HSE06-D3(BJ)//r²SCAN+rVV10 run on Si(100)-(2×1), with one H on each dimer atom, reaction Si-H* + MoO2Cl2 → Si-MoO2Cl* + HCl (with one of its O inserted into a bond of the surface), 1.18 nm² cell (remark: not checked against measurements; other bonds change too) finished: energy of the adsorbed products relative to the separated reactants = -0.41 eV
r²SCAN-D4/SMD//B3LYP-D4 run on wet-etch step in which aqueous OH⁻ breaks the Si-Ge bond of the SiGe cluster model SiH3-GeH3, 3 further explicit waters, etchant at 1 mol/L, associative path (remark: this method missed its lab check; ωB97M-V's barriers for Ge and SiGe are far above those from measured etch rates) finished: largest free energy barrier at 25 °C measured from the reactants or any preceding minimum = 51.6 kJ mol⁻¹, log10 k (Eyring, per bond, k in s⁻¹, 25 °C, 1 M etchant) = 3.8
r2SCAN run on V_Si near the interface of Si0.5Ge0.5 grown pseudomorphically on Si(001), 0.7 Å into the Si from interface 1, at a site bonded to 1 Ge + 3 Si (remark: one site in one model; one charge is only metastable; a nearby site is lower; a lower state of another sort isn't counted; the same calculation in HSE06 missed its lab check) finished: +1/0 trap level above the Si0.5Ge0.5 valence band edge = -0.35 eV
r²SCAN+rVV10 run on bare Cu(111), etch step CHF3(g) → CHF2 (on 1 Cu) + F (on 3 Cu) (CHF3 breaking its C-F bond), 0.88 nm² cell (remark: not checked against measurements) finished: ΔE‡ relative to the adsorbed state = 1.70 eV, TS energy relative to separated reactants = 1.48 eV, barrier height for the reverse reaction = 1.43 eV, overall energy barrier (largest energy rise from any state to any later state) = 1.70 eV
LDA on r²SCAN+rVV10 geometries run on a vacancy of O at the 180° domain wall on (100) in polar orthorhombic (Pca21) HfO2, with the tetragonal pattern kept and the polar layers in register, charge +2, defect at (0.25, 0.75, 0.25) of the non-polar parent's cell, 3-fold O site, one defect per 51 Å² of wall (remark: not checked against measurements; the defect changes its form as the wall passes; a layer can be half reversed, so the wall's places are only nominal; the wall slides freely from some places; the fixed cell favours places midway through a step; the wall is held partway through a step, so it depends on the defects' spacing; uncorrected for its images' field, which can attract the wall) finished: defect–domain-wall binding energy (positive = attractive) = 0.649 eV
HSE06 run on β-trisilicon tetranitride [P63/m], Sb on the N site (Sb_N), on the N site with 3 Si neighbours at a mean 1.74 Å, net spin 1 μB at charge +1 and 0 μB at charge 0 (remark: it has rearranged away from the named sites; one charge is never the lowest (negative U); such barriers missed their lab check, and real ones can be far lower) finished: electron capture barrier from Marcus theory (initial charge state +1) = 1.59 eV, classical hole capture barrier at charge 0 from the configuration coordinate diagram = 0.18 eV, Marcus barrier for hole capture in charge state 0 = 0.08 eV
r²SCAN+rVV10//rev-vdW-DF2 run on C2H5(ads) → CH3(ads) + CH2(ads) on mixed-terminated (Ni/Si) NiSi(111) (remark: not checked against measurements) finished: ΔE_rxn (species adsorbed separately) = -0.50 eV
r²SCAN+rVV10 run on hydroxylated monoclinic ZrO2(-111) with 4.5 bridging OH/nm², reaction O-H* + (O)2Zr(NMe2)2* → (O)3Zr(NMe2)* + HNMe2 (later ligand exchange; following O-H* + Zr(NMe2)4 → O-Zr(NMe2)3* + HNMe2 and then O-H* + O-Zr(NMe2)3* → (O)2Zr(NMe2)2* + HNMe2; the grafted Zr is bonded to four O of the surface), 1.33 nm² cell (remark: not checked against measurements; may be largely strain; the initial surface has a lower form) finished: overall reaction energy, products separated = 1.50 eV, reaction energy ΔE before by-product desorption, products adsorbed = -0.14 eV
harmonic transition-state theory on optB88-vdW//rev-vdW-DF2 run on SiF(a) → F(a) + Si(a) on the Mo3Si(110) surface terminated by Si (remark: the same calculation in rev-vdW-DF2 missed its lab check on barriers) finished: log10 of the forward rate coefficient in s⁻¹ at 200 °C = 7.3, log10 of the forward rate coefficient in s⁻¹ at 300 °C = 8.2, log10 of the forward rate coefficient in s⁻¹ at 400 °C = 8.9, log10 of the reverse rate constant in s⁻¹ at 300 °C, per site at unit coverages = 7.5
r2SCAN run on InGaZnO4 in the amorphous state, In atom (bonded to 4 O; 3.33 Å from the defect) at an O vacancy holding one H (charge +1; as H on metal; the missing O was bonded to 2 Ga and 1 Zn; nearest metals Ga at 1.8 Å, Zn at 2.0 Å, Ga at 2.8 Å, Zn at 3.2 Å and In at 3.3 Å) (remark: not checked against measurements; a learned potential made the glass; without the cell's charged background, about 0.2 eV higher per unit of positive charge; with the core hole its sign may differ) finished: initial-state ΔBE(In 1s) vs. the In mean in the defect-free film = 0.21 eV, initial-state In 1s core-level shift (CLS) from the same atom's binding energy in the pristine structure = 0.12 eV
rev-vdW-DF2//r²SCAN+rVV10 run on a-SiO2 (4.1 OH/nm²), reaction [C2H3O2]* + MoO2Br2 → Br* + [C2H3O2]MoO2Br at a full inhibitor layer of acetic acid (bound by AcOH + OH* → C2H3O2* + H2O; 3.4 per nm²), 1.45 nm² cell (remark: not checked against measurements; one patch of a glass that a learned potential made; the by-product is still bonded; the slab has a lower form) finished: reaction energy to the intermediate prior to byproduct loss, referenced to infinitely separated reactants = 0.65 eV
optB88-vdW//rev-vdW-DF2 run on the reaction MoO2(HBr)(NH)* → MoO2(NH)* + HBr* on Mo/N-terminated β-Mo2N(001) (remark: the same calculation in rev-vdW-DF2 missed its lab check; only an estimate, as no saddle converged) finished: forward activation barrier from the adsorbed reactant = 0.54 eV
r²SCAN+rVV10 run on single Ir adatom on a 3% biaxially compressed Ir(111) surface (remark: not checked against measurements) finished: hopping barrier along the easiest diffusion direction = 0.313 eV
HSE06 run on Al2O3 film on the Ga-terminated GaAs(001) substrate, O atom (bonded to 1 Al at 1.70 Å and 1 Ga at 1.79 Å with an angle of 121°; 0.4 Å into the GaAs from the interface) in a stack (remark: one small model of the interface) finished: ground-state O partial charge from intrinsic atomic orbitals = -0.91 e
PW6B95-D3(BJ)//ωB97X-D3(BJ) run on bimolecular gas-phase exchange NiCl2 + Al(CH3)3 → Ni(CH3)Cl + Al(CH3)2Cl (remark: not checked against measurements) finished: ΔrH(298 K) = -13.0 kJ mol⁻¹
PBE0-D3(BJ) run on gas-phase reaction YCl2(OtBu) → YCl2 + OtBu (remark: not checked against measurements) finished: bond dissociation enthalpy (BDE) at 298 K = 480.7 kJ mol⁻¹, ΔS of reaction at T = 298 K and p = 1 bar = 158 J/(mol K)